Computed values

crystal  system  method  remark  result
an As vacancy with added 2 H near the interface of Al2O3 on As-terminated In0.5Ga0.5As(001)  1.1 Å into the In0.5Ga0.5As from interface 1, the upper As-terminated (001) face of In0.5Ga0.5As against Al2O3  r²SCAN  one site in one model; the passivant doesn't stay bonded at the defect; its depth differs with its charge; not checked against measurements  −ΔE for the capture of 2 free H atoms, with q = +3 before and after capture 3.91 eV; −ΔE for the capture of 2 free H atoms, with q = +2 before and after capture 4.02 eV
O vacancy decorated with 2 H atoms in the interfacial region of Al₂O₃ on GaN(0001)  GaN(0001)/a-Al₂O₃, Ga face, interface 1, distance 1.1 Å into a-Al₂O₃  r²SCAN  one site in one model; includes a wider rearrangement of the stack; not checked against measurements  −ΔE for the capture of 2 free H atoms, with q = +1 before and after capture 4.34 eV
defect complex V_O + 2 H near the heterointerface of an amorphous Al₂O₃ film on amorphous SiO₂  z = 1.2 Å into amorphous Al₂O₃, with z = 0 at interface 1  HISS  one site in one model; the defect moves or rebonds away from this site; a nearby site is lower; a lower state of another sort isn't counted; not checked against measurements  binding energy of 2 H relative to free atoms (positive = bound), with the Fermi level at the conduction band minimum of amorphous Al₂O₃ 4.70 eV
missing sulfur atom with 2 added hydrogen atoms near the monolayer-WS₂/amorphous-HfO₂ interface  1.5 Å inside the WS₂ monolayer, measured from interface 1  HISS  one site in one model; not checked against measurements  −ΔE for the capture of 2 free H atoms, with q = -1 before and after capture 5.00 eV; −ΔE for the capture of 2 free H atoms, with q = -2 before and after capture 4.84 eV
a Si vacancy with added 2 H near the interface of HfSiO4 on Si(001)  3.1 Å into the Si from interface 1, the upper (001) face of Si against HfSiO4  r²SCAN  one site in one model; includes a wider rearrangement of the stack; the defect moves or rebonds away from this site; not checked against measurements  −ΔE for the capture of 2 free H atoms, with q = 0 before and after capture 5.08 eV; −ΔE for the capture of 2 free H atoms, with q = -1 before and after capture 5.14 eV; binding energy relative to 2 free H atoms (positive if bound), Fermi level at the VBM of Si 5.08 eV; binding energy vs. 2 free H atoms (bound if > 0), Fermi energy at the centre of the Si gap 5.08 eV; energy to remove 2 H atoms to the free-atom limit, Fermi level at the bottom of the Si conduction band 5.08 eV
Si vacancy with added 2 H near the interface of pseudomorphic Si0.5Ge0.5 on Si(001)  depth in Si = 3.4 Å, relative to interface 1  r²SCAN  one site in one model; the defect moves or rebonds away from this site; not checked against measurements  −ΔE for the capture of 2 free H atoms, with q = -1 before and after capture 6.00 eV
an O vacancy with added 2 H near the interface of Si4O5N2 on Si(001)  1.5 Å into the amorphous Si4O5N2 from interface 1  HISS  one site in one model; not checked against measurements  −ΔE for the capture of 2 free H atoms, with q = 0 before and after capture 4.81 eV; binding energy relative to 2 free H atoms (positive if bound), Fermi level at the VBM of Si 4.81 eV; binding energy vs. 2 free H atoms (bound if > 0), Fermi energy at the centre of the Si gap 4.81 eV; energy to remove 2 H atoms to the free-atom limit, Fermi level at the bottom of the Si conduction band 4.81 eV
O vacancy with added 2 H near the interface of Hf0.5Zr0.5O2/SiO2 on Si(001)  first SiO₂/Hf₀.₅Zr₀.₅O₂ interface (no. 2), 0.1 Å into the amorphous Hf₀.₅Zr₀.₅O₂  HISS  one site in one model; includes a wider rearrangement of the stack; not checked against measurements  −ΔE for the capture of 2 free H atoms, with q = 0 before and after capture 5.83 eV; energy to remove 2 H atoms to the free-atom limit, Fermi level at the bottom of the Si conduction band 5.83 eV
an O vacancy with added 2 H near the interface of amorphous SiO2 on amorphous InGaZnO4 (model 2)  5.7 Å into the amorphous SiO2 from interface 2  HSE06  one site in one model; includes a wider rearrangement of the stack; the passivant doesn't stay bonded at the defect; an unsure charge correction; its depth differs with its charge; not checked against measurements  energy released on binding 2 free H atoms, for EF = E_VBM of amorphous InGaZnO₄ 8.64 eV; binding energy against dissociation into 2 free H atoms (positive = bound), at EF = EV + Eg/2 of amorphous InGaZnO₄ 6.01 eV